DFT results

| Compound | Space group | System | Theory | Remark | Result |
|---|---|---|---|---|---|
| Fe$_3$CoNi(110) surface | #99 | film 6.9 angstroms in thickness | vdW-DF-C09 | - | net magnetic moment μ 2.0 μB/atom |
| YbHg | #221 | Sc$_{Yb}$, site fraction 1/16 | r²SCAN | doubtful: the average over energy may be far from the value at the Fermi level itself, and can even change the other way | electronic DOS in a window of about ±0.4 eV centered on the Fermi energy 4.805 states/eV per atom |
| LaNiSb | P63/mmc | (11-20) surface, 6.5 Å film | MACE-MPA-0 (machine-learned potential) | - | specific surface energy 1.1 J/m^2 |
| HfZrTiNi$_4$As$_4$ | #6 | Nb$_{Ti}$, site fraction 1/4 | r²SCAN+SOC | - | electronic DOS in a window of about ±0.4 eV centered on the Fermi energy 0.394 states/eV per atom |